{"formula": "Zr3SnC", "sg": "Cmcm", "xc": "r²SCAN", "n(C 2p) per atom summed over filled states": 3.3, "band center ε_2p − E_F of occupied C states [eV]": -3.18}